Calculated properties

## hcp aluminium, at 5 GPa
rSCAN results
remark: doubtful: it includes the strain energy of another functional's geometry
enthalpy relative to the bcc structure: -81.77 meV/atom

## Ar (argon) (R$\bar{3}$m, #166), at 2 GPa
rVV10 results
enthalpy relative to the bcc structure: -10.67 meV/atom